Simulation summary

Ca3AuIn2 (P4/mmm, No. 123) by r2SCAN => product of resistivity and electron mean free path along the least favourable axis 12.8 ×10⁻¹⁶ Ω m²
Ta3V2B6 (Cmmm) by r2SCAN => product of resistivity and electron mean free path along the least favourable axis 14.8 ×10⁻¹⁶ Ω m²